DFT (PBEsol) gives the (10-11) surface of InGeBr3 (R-3) (12.2 Å film) a mean distance to the nearest neighbour of 2.725 Å, a distance between the film's outermost nuclei of 10.56 Å and a shortest distance between two atoms of 2.493 Å.
DFT (r2SCAN) gives the (11-20) facet of AgTlO2 (silver thallium oxide) (R-3m, No. 166) (slab thickness = 6.9 Å) a mean distance to the nearest neighbour of 2.086 Å, a distance between the film's outermost nuclei of 5.178 Å and a shortest distance between two atoms of 2.055 Å.
DFT (r2SCAN) gives the (100) surface of Zn2In3 (P4/mbm) (10.8 Å film) a mean distance to the nearest neighbour of 2.720 Å, a distance between the film's outermost nuclei of 9.374 Å and a shortest distance between two atoms of 2.532 Å.
DFT (r2SCAN) gives the BiSrBS4(110) surface (C2/m, No. 12) (slab thickness = 11.2 Å) a mean distance to the nearest neighbour of 2.179 Å, a distance between the film's outermost nuclei of 10.23 Å and a shortest distance between two atoms of 1.754 Å.